Simulation summary

Formula, Symmetry, Case, Theory, Remark, Result, experiment
ordered ZnS0.8Te0.2, "I-4m2, tetragonal", "(100) surface plane, 5.9 Å thick film", LDA, -, electron affinity χ 3.80 eV, -
LaScTa2O8, "I-4, tetragonal", -, PBE, -, ΔHf -3.14 eV atom⁻¹, -
Sc4InN5, C2/m, "(100) surface, 4.6 Å film", PBE, doubtful: it includes the strain energy of another functional's geometry, surface energy 3.35 J m⁻², -
Ag, Fm-3m, "(111) surface, 12.0 Å film", LDA, doubtful: it includes the strain energy of another functional's geometry, surface energy 1.17 J m⁻², Ag (Fm-3m): mean surface energy 1.14 J/m² (crystal-vapour)
Li5VP2O9, I4/mcm, -, PBE, -, largest local magnetic moment (spin contribution) 1.493 μ_B, -
WSeTe, P-3m1, "sheet, 3 layers", PBE+D3(BJ), -, calculated band gap Eg 0.31 eV, -
TaGe2Sb, "R3m, rhombohedral", -, PET-OMat-S (machine-learned potential), doubtful: it relaxed to a cell whose proportions differ from the given one's by over 8%, volume per atom 21.2 Å3/atom, -
Li2CdPd, Fm-3m, -, PBEsol, -, density of states N(E) averaged over approximately EF ± 0.4 eV 0.310 states/eV per atom, -
Al3AsSb2, "Imm2, orthorhombic", "(010) surface plane, 19.0 Å thick film", PBE0@PBE, -, ionization energy 5.58 eV, -
CrIr3Si4, "R3, rhombohedral", -, PBEsol, -, volume per atom 13.1 Å3/atom, -
MgCd5S3Se3, "P3m1, trigonal", "neutral selenium antisite on the cadmium site (site 4 of 5), periodic cell with 36 atoms", HSE06@PBE, -, calculated maximum bandgap in the neighbourhood of the Fermi energy 1.245 eV; calculated energy gap between occupied and unoccupied states 1.245 eV, -
cubic CsPbCl3, "Pm-3m, cubic", -, HSE06@PBE, -, calculated band gap Eg 2.50 eV, -